C2N2NbTi3 (space group No. 25) / GGA-PBEsol / electronic DOS in a window of about ±0.2 eV centered on the Fermi energy: 0.683 states/eV per atom / spin polarization near the Fermi level: 12.63 % / maximum spin magnetic moment on a single atom: 0.164 Bohr magnetons
PtV5 (space group No. 65), on the lattice of V5Ni / r2SCAN+rVV10 / electronic DOS in a window of about ±0.2 eV centered on the Fermi energy: 0.751 states/eV per atom
CdI2-type Te2Ti, +3% shear strain between [1-100] and [11-20] / LDA / electronic DOS in a window of about ±0.2 eV centered on the Fermi energy: 0.471 states/eV per atom / mean magnitude of the group velocity on the Fermi surface: 4.444 10⁵ m/s / E_strain: 2.431 meV atom⁻¹ / σ_shear: 1.061 GPa
CHf2N2Ta (space group No. 107) / vdW-DF3-opt1 / electronic DOS in a window of about ±0.2 eV centered on the Fermi energy: 0.268 states/eV per atom